At the DFT-PBEsol level, Ta3VS10 (Cm) shows a mean S-site bond distance (CN = 2) of 2.331 Å.